{"formula": "MoNi5", "sg": "Cmmm", "xc": "DFT (PBEsol)", "ΔHf [eV/atom]": -0.06}
{"formula": "Ti6Ru2CoNiCu2", "sg": "I4mm", "xc": "AM05", "remark": "doubtful: it includes the strain energy of another functional's geometry", "ΔHf [eV/atom]": -0.37}
{"formula": "Zr2Ir3Ga2", "sg": "R-3m", "xc": "r2SCAN meta-GGA", "ΔHf [eV/atom]": -0.76}
{"formula": "BaNiZnF6", "sg": "P312", "xc": "DFT (PBEsol)", "ΔHf [eV/atom]": -2.62}